DFT results

Crystal	Space group	Method	Average layer-to-layer distance [Å]
ordered In0.5Ga0.5Se0.75Te0.25	Pm	r2SCAN+D3(BJ)	8.405
Bi5SbSe2Te7	Cm	HSE06+D3	10.27